Calculated properties

Q: What does r2SCAN+rVV10 give for the etch step (*O)SiF3 + HCl(g) + H2O(g) → *OH + H2O(g) + SiClF3(g) (HCl breaking the last Si-O back bond, with H2O as the proton's relay; once the site has reacted with 2 HF) on a-SiO₂ with 4.1 OH/nm² (one Si at the site coordinated before the step to F at 1.56, 1.57 and 1.57 Å and O at 1.60 Å, 1.45 nm² simulation cell) (remark: one patch of a glass that a learned potential made; one site of one small amorphous model; the surface is metastable, as it has a lower form)?
A: The zero-point correction to the activation barrier (from the adsorbed state) is 0.04 eV, the zero-point correction to the transition-state energy (relative to the separated reactants) is 0.22 eV and the zero-point correction to the reaction energy (from the separated reactants to the separated products) is 0.11 eV.